Calculated properties

At the r²SCAN level, LaHfZn2 (P4/mmm) shows a mean Bader charge on lanthanum atoms of 1.02 e, a mean Bader charge on hafnium atoms of 1.14 e and a mean Bader charge on zinc atoms of -1.08 e. According to r2SCAN+rVV10, TiNp2K2S6 (C2/m) has a Np spin moment magnitude (with SOC) of 3.21 μ_B, a Ti spin moment magnitude (with SOC) of 0.67 μ_B and a total spin moment M_spin with spin–orbit coupling (SOC) of 7.73 μB per formula unit. According to r²SCAN, Zn3Ni4Mn (R-3m) has a magnetic moment on the manganese atom of 3.66 μ_B. At the r2SCAN shifted to the HSE06 gap + SOC level, TlInF2 (P4mm) shows a long-wavelength limit of the optical refractive index n_∞ of 2.60, a high-frequency dielectric constant ε_∞ of 6.74, a n(589 nm) of 2.98, a zero-frequency electronic birefringence Δn(0) of 0.458, a birefringence Δn at 589 nm of 0.678 and a direct absorption onset at α = 1 μm⁻¹ of 1.27 eV.